DFT results

Zr2TiSnS8 in C2/m, neutral Sn-on-S antisite (next to 1 Sn and 2 Zr), 24-atom cell, from the pure elements | DFT-LDA (remark: doubtful: it includes the strain energy of another functional's geometry) | energy of formation 0.75 eV